{"compound": "amorphous SiO2 film surface with an areal OH density of 4.1/nm²", "system": "benzotriazole adsorbed, 1.45 nm² cell", "method": "transition-state theory on HSE06-D3(BJ)//r2SCAN+rVV10", "remark": "not checked against measurements; one patch of a glass that a learned potential made; the slab has a lower form", "Arrhenius desorption activation energy of the intact molecule at 250 °C [eV]": 1.45, "lg(k_des/s⁻¹), molecular desorption, T = 150 °C": 1.4, "lg(k_des/s⁻¹), molecular desorption, T = 250 °C": 4.8, "lg(k_des/s⁻¹), molecular desorption, T = 350 °C": 7.0, "lg(k_des/s⁻¹), molecular desorption, T = 450 °C": 8.6}